Simulation summary

At the HSE06 level, a W dopant on a Hf site in ferroelectric orthorhombic HfO2 (charge -1, spin 3/2, about C1 symmetry, nucleus: O with 3 Hf at 2.03 to 2.12 Å, 2.79 Å from the atom with the most spin) (remark: the electron may be partly the host's own) shows a ¹⁷O A-tensor eigenvalue of smallest magnitude of -9.40 MHz, a principal component of A(¹⁷O) with the second-largest magnitude of -9.47 MHz, a largest-magnitude principal value of the ¹⁷O hyperfine tensor of -12.7 MHz and a core contribution to the ¹⁷O Fermi contact term of 0.55 MHz.
According to r²SCAN on r²SCAN+rVV10 geometries, a C atom (bonded to O and 2 C; one of 2 alike) of intact adsorbed Ru(acac)3 on clean Mo(110) surface (θ = 0.65 nm⁻²) (remark: partly dissociated, with a bond stretched by over 18%; at best metastable, as a reacted form is lower) has a Bader charge on C in the ground state of 0.76 e and a CLS_max − CLS_min for C 1s over like atoms (initial state) of 0.06 eV.
According to PBEsol on HSE06 geometries, Si on Zr's site next to a vacancy of O in monoclinic ZrO2 in P21/c (charge -1, spin 1/2, on the O site with 3 Zr at a mean 2.09 Å, about C1 symmetry, nucleus: Zr with 6 O at 2.03 to 2.31 Å and 1 Si at 2.77 Å, 2.77 Å from the atom with the most spin) (remark: the isotropic part is numerically unsure by about 3 MHz; the isotropic part lacks core polarization) has a ⁹¹Zr Fermi contact term A_iso of -8.00 MHz.
At the HSE06 level, a Si-site vacancy close to the interface of a HfO2/SiO2 bilayer on Si(110) (0.6 Å into the Si from interface 4, the lower (110) face of Si against SiO2, at a site bonded to 1 O + 3 Si) (remark: one site in one model; one charge is only metastable; the defect moves or rebonds away from this site; includes a wider rearrangement of the stack; not converged with the cell's size; this method missed its lab check; includes rebonding) shows a ΔQ (+1/0) of 21.8 amu^½ Å.
According to HSE06, the complex formed by the O vacancy and a Zr dopant on a Sc site in cubic Sc2O3 (lowest-energy structure taken separately for each charge) (remark: the supercell may bias an open shell's anisotropy; not checked against measurements) has a lowest eigenvalue of the elastic dipole tensor in charge state 0 (positive for lattice expansion) of 0.7 eV, a middle principal value of the elastic dipole tensor Pij at q = 0 (positive = expands the crystal) of 1.9 eV and an elastic dipole tensor, max. principal value (q = 0, > 0 for expansion) of 3.8 eV.
At the G0W0@ωB97X-D3(BJ)//ωB97X-D3(BJ) level, gaseous CrO2(NMe2)2 (name: bis(dimethylamido)dioxochromium) (remark: not checked against measurements) shows an electron binding energy of occupied level 13, numbered downward from the highest with degenerate levels taken together of 14.2 eV, an electron binding energy of occupied level 14, numbered downward from the highest with degenerate levels taken together of 15.6 eV, an electron binding energy of occupied level 15, numbered downward from the highest with degenerate levels taken together of 15.8 eV, an electron binding energy of occupied level 16, numbered downward from the highest with degenerate levels taken together of 16.1 eV, an electron binding energy of occupied level 17, numbered downward from the highest with degenerate levels taken together of 16.3 eV and an electron binding energy of occupied level 18, numbered downward from the highest with degenerate levels taken together of 20.4 eV.
At the ωB97M-V/SMD//B3LYP-D4 level, the second transition state in the aqueous cleavage of the In-O bond of InF2(H2O)-OIn(OH)2(H2O) (a cluster model of In2O3) by H2O2 (keeping its O-O bond) (3 further explicit waters, etchant at 1 mol/L, a path on which the metal first binds the new group; at this point: H transfer) shows a WBI of the In–O bond to the leaving group of 0.38, an IAO charge on the central In atom of 1.60 e and a charge of the departing O atom in the intrinsic atomic orbital basis of -0.90 e.
According to r²SCAN on r²SCAN+rVV10 geometries, the adsorbed product of the step O-H* + ZnEt2 → O-ZnEt* + C2H6 on chlorinated α-Al2O3(0001), with 5.1 terminal Cl and 5.1 bridging OH per nm² (coverage 0.73 per nm²) (remark: the product may have lower forms) has a vacuum level (VL) shift due to the adsorbate, referenced to the adsorbate-free surface of -0.23 eV.
At the harmonic transition-state theory on r²SCAN+rVV10//rev-vdW-DF2 level, the reaction Al(N(CH3)2)3* → Al(N(CH3)2)2* + N(CH3)2* on Al/Ni-terminated NiAl(110) precovered with 2.4 Me-amd per nm² (1.64 nm² cell, Me-amd: N,N'-dimethylacetamidinate) (remark: the same calculation in rev-vdW-DF2 missed its lab check on clean surfaces' barriers; the saddle has no imaginary mode on a rigid slab; any barrier to entering the layer is left out; may be too fast, as any rise to the separated fragments isn't counted) shows a log10 of the reactive sticking coefficient at 300 °C, neglecting site blocking by the layer of -0.4.
At the r²SCAN+rVV10//rev-vdW-DF2 level, the reaction CCO* → C2* + O* on Ir(100) (remark: not checked against measurements) shows a reaction energy at infinite separation of the adsorbed species of 0.92 eV.
At the r²SCAN level, K-for-Ni substitution in amorphous Ni60Nb40 (averaged over sites) (remark: a learned potential made the glass) shows an atoms-in-molecules (AIM) charge on K of 0.47 e, a volume of the Bader basin of K of 13.4 Å³, a magnetic moment of K of 0 μ_B and a dNN of K of 2.55 Å.
At the PBEsol + non-self-consistent spin-orbit coupling on rescaled r²SCAN geometries level, a freestanding (101) thin film (t = 1.13 nm) of tetragonal W2N in #141 ([1-1-1] transport at 300 K, slab of 18 atomic layers with two tungsten-terminated surfaces, each cleaved 0.94 Å above the subsurface N/W layer) (remark: not checked against measurements; functionals differ widely on its moments) shows a ballistic electrical conductance per unit transverse length of 5.56 G₀/nm, a ballistic conductance per unit cross-sectional area of 0.382 ×10¹⁵ S/m², a bulk-normalized ballistic conductance per area of 0.473 and a conductivity normalised by its bulk value at the same constant τ of 0.216.
At the r²SCAN+rVV10 level, a wurtzite-phase GaN(0001) capacitor with SrO-terminated SrVO3(001) top and bottom electrodes shorted together (cubic-phase perovskite SrVO3 strained onto a film of 8 cation planes, atomically abrupt contacts, single-domain state) (remark: not checked against measurements) shows a lower principal value of the electrode's lattice-mismatch strain when fitted to the film (positive if stretched) of -1.8 % and an algebraically larger principal strain of the electrode made commensurate with the film (compression negative) of 2.0 %.
According to HSE06 on r²SCAN geometries, an O atom (bonded to 1 In and 3 Zn; 3.73 Å from the defect) at an O vacancy (charge +2; the missing O was bonded to 4 Zn; nearest metals Zn at 1.9 Å, Zn at 2.1 Å, Zn at 2.4 Å, Zn at 2.9 Å and Zn at 2.9 Å) in amorphous In-Zn-O with In:Zn = 1:3 (remark: such values missed their lab check; a learned potential made the glass; the sign means little, as η is near 1) has a C_Q(¹⁷O) of 2.69 MHz.
According to RPBE//rev-vdW-DF2, the reaction SiH3* → SiH2* + H* on Pt(111) (remark: not checked against measurements) has a reaction energy at infinite separation of the adsorbed species of -0.90 eV.
At the r²SCAN level, Mo on Si's site in Ni2Si in Pnma (remark: not checked against measurements) shows a defect formation energy of dissolved Mo, chemical potentials fixed by bulk Mo and bulk Si of 2.88 eV.
At the transition-state theory on HSE06-D3(BJ)//r²SCAN+rVV10 level, the reaction SnH4(g) → SnH3* + H* (dissociative adsorption; SnH3 goes to the Sn atom and H to the Ge atom) at the two atoms of one dimer (bare Ge and bare Sn) on bare Ge(001)-2×1 surface (2.56 nm² surface cell) (remark: r2SCAN+rVV10 missed its lab check on barriers; one fragment hasn't reached its own site) shows a log₁₀ of the first-order rate constant for reaction from the adsorbed state, in s⁻¹, at 300 °C of 10.4, a log₁₀ of the first-order rate constant for reaction from the adsorbed state, in s⁻¹, at 400 °C of 10.6 and a log₁₀ of the first-order rate constant for reaction from the adsorbed state, in s⁻¹, at 500 °C of 10.8.
At the r²SCAN level, N_2O≡Al in place of N_2O≡Si• near the interface of Si4O5N2 on Si(001) (distance from interface 1 into the amorphous Si4O5N2: 1.9 Å) (remark: one site in one model; not checked against measurements) shows a passivation reaction energy (negative if exothermic) exchanging atoms with fcc Al and Si (Fermi level at mid-gap of Si) of -1.70 eV.
At the transition-state theory on r²SCAN+rVV10 level, the reaction O-H* + ZnEt2 → O-ZnEt* + C2H6 (first ligand exchange) on GaAs(110), with one OH on each top Ga and one H on each top As (1.35 nm² cell) (remark: this method missed its lab check on barriers) shows a log₁₀ of the first-order rate constant for reaction from the adsorbed state, in s⁻¹, at 300 °C of 6.8 and a log₁₀ of the first-order rate constant for reaction from the adsorbed state, in s⁻¹, at 400 °C of 7.6.
At the optB86b-vdW level, AbC/BcA-stacked ZrSSe over SnSe2 (Se, Zr and S planes from the bottom up) (site order bottom to top, uppercase = anion, coherently strained layers) (remark: not checked against measurements; sensitive to the choice of valence shells) shows an E_rel (reference: AbC AbC stacking) of 19.99 meV per unit cell and an interlayer separation measured between the facing planes of atoms of 3.090 Å.
At the r²SCAN+rVV10 level, the reaction Si-O + HCl → Si-Cl + H-O of one molecule with one Si-O bond in amorphous SiOCN with 11% H (modelled as Si40O40N18C10H14) (at one 1.63 Å bond picked for a low transition state and for a low product, with the attacked Si bonded to 4 O, and the leaving O to 2 Si at an angle of 144° to the bond, with the molecule beside it, before it reacts) (remark: the glass is a bond-switching model) shows a partial charge of the attacked silicon from Bader analysis of 3.26 e, a Bader charge on the leaving O atom of -1.63 e, a net atomic charge of the molecule's Cl from Bader analysis of -0.36 e and a Bader charge of the transferred hydrogen of 0.35 e.
At the PBEsol ΔSCF on r²SCAN+rVV10 geometries level, a Sb atom (in C4H10O2Sb; bonded to 2 O, and to O of the surface) of the adsorbed product of the step O-H* + Sb(OEt)3 → O-Sb(OEt)2* + EtOH on α-cristobalite SiO2(101) with 4.9 single silanols per nm² (coverage 0.61 per nm²) (remark: not checked against measurements; the product may have lower forms; less sure, as electrons probably drifted into a level that the hole pulls down) shows a core-level Sb 3d5/2 binding-energy shift (relative to Sb bonded to 3 O in gaseous Sb(OEt)3) of 0.21 eV.
At the HSE06 level, an O vacancy near the interface of monoclinic ZrO2 with its (001) face on amorphous SiO2 (site 2.6 Å inside monoclinic ZrO2, counted from interface 2, coordinated to 4 Zr) (remark: one site in one model) shows a total spin magnetic moment (q = +2) of 0.00 μ_B and a d_min(Zr–Zr) across the vacancy, q = +2 of 3.65 Å.
According to HISS, a Fe dopant on a Si site in 4H-SiC (Si_h site, net magnetic moment 3 μB when the charge is +1 and 4 μB when it is 0) (remark: the spin is unsure; such barriers missed their lab check, and real ones can be far lower) has an activation barrier for capture of a hole at charge 0, Marcus model of 0.03 eV.
At the TASK level, an As dangling bond (backed by one As, one Ga and one In) with added SH near the interface of Al2O3 on As-terminated In0.5Ga0.5As(001) (top interface Al2O3/In0.5Ga0.5As(001) with As termination, no. 1, 0.9 Å on the In0.5Ga0.5As side) (remark: one site in one model; shallow levels aren't counted; a lower structure may be missing; the passivant also bonds to other atoms; the passivant doesn't stay bonded at the defect; the defect moves or rebonds away from this site) shows a stable charge state at the VBM of In0.5Ga0.5As of 0.00 e and a stable charge state for the Fermi level at the In0.5Ga0.5As conduction band minimum of -2 e.
At the PBEsol on HSE06 geometries level, the complex formed by a Ti dopant on an Al site and a Mg dopant on an Al site in wurtzite AlN in #186 (charge -1, spin 1/2, about Cs symmetry, nucleus: Al with 4 N at 1.84 to 1.90 Å, 3.12 Å from the atom with the most spin, mean of 2 alike) shows a quadrupole coupling constant CQ(²⁷Al) of 2.91 MHz and an integrated spin magnetization in the atom's Voronoi volume of 0.004 electrons.
According to HISS, the complex formed by a H interstitial and a Si antisite on the N site in beta-Si3N4 in #176 (N site in a shell of 3 Si, mean radius 1.74 Å, charge states +1 and 0 with net moments of 1 μB and 0 μB respectively) (remark: one charge is never the lowest (negative U)) has a ΔQ (+1/0) of 2.69 amu^½ Å and a maximum ionic displacement between the +1 and 0 charge states of 0.38 Å.
At the HSE06 + one-dimensional multiphonon theory level, a Rh dopant on a Ti site in rutile TiO2 (spin moment 2 μB at q = +1, 1 μB at q = 0, metastable structure at q = +1 and 0) (remark: depends on the cell's size; the host also self-traps holes; other routes probably dominate; such values missed their lab check badly, and real capture can be far faster) shows a direct MPE hole capture cross section at room temperature (initial charge 0) of 6.3e-17 cm², a direct MPE hole capture cross section at 150 K (initial charge 0) of 8.9e-17 cm², a direct MPE hole capture cross section at 450 K (initial charge 0) of 5e-17 cm², a direct multiphonon rate coefficient for hole capture at room temperature into the defect with initial charge q = 0 of 4.6e-10 cm³/s and a local Arrhenius activation energy of the cross-section for capturing a hole at charge 0, near 300 K of -0.01 eV.
At the HSE06 ΔSCF on r²SCAN+rVV10 geometries level, an O atom (in C6O5W; bonded to C, and to Ga of the surface; O-C 1.19 Å, O-surface Ga 2.14 Å) of reacted W(CO)6 (split into C6O5W (on Ga and N) and O (on Ga)) on bare GaN(10-10) (coverage 1.01 per nm²) (remark: its lab check passed, but had no case like this; other products may be lower) shows an O 1s BE (vs. E_vac of the adsorbate-free surface, one-point calibration to experiment) of 537.72 eV.
According to r²SCAN, an O atom (bonded to 3 In; 3.49 Å from the defect) at an O vacancy (charge +2; the missing O was bonded to 4 In; nearest metals In at 2.2 Å, In at 2.4 Å, In at 2.7 Å, In at 2.8 Å and In at 3.5 Å) in amorphous indium gallium zinc oxide with an atomic ratio of In:Ga:Zn = 10:1:1 (remark: not checked against measurements; a learned potential made the glass; without the cell's charged background, about 0.2 eV higher per unit of positive charge; with the core hole its sign may differ) has an initial-state ΔBE(O 1s) vs. the O mean in the defect-free film of -0.04 eV and an initial-state contribution to the O 1s binding energy shift, referenced to the same atom with no defect present of -0.10 eV.
According to r²SCAN, Pca2₁ HfO2 with Mg on 6.25% and W on 6.25% of the cation sites (cell and ions relaxed to zero stress, single Hf28Mg2W2O64 SQS cell, single-domain state, 1 along the long axis, 3 along P measured from the fluorite phase) (remark: not checked against measurements) has a C11 of 324 GPa, a C22 of 389 GPa, a C33 of 387 GPa, a C23 of 122 GPa, a C13 of 87 GPa and a C12 of 122 GPa.
According to HSE06 (partly with r²SCAN force constants) + T-matrix and Boltzmann transport, a P dopant on a Zn site in cubic ZnTe in #216 (defect charge +1, concentration 1e20 cm⁻³, carrier-phonon scattering not included) (remark: the same calculation in r2SCAN missed its lab check on dopants that give free carriers; the defect's scattering is probably a little low; from a small supercell, whose images affect the defect strongly) has a lattice thermal conductivity κL at room temperature including only the force-constant perturbation of the defect of 6.23 W m-1 K-1.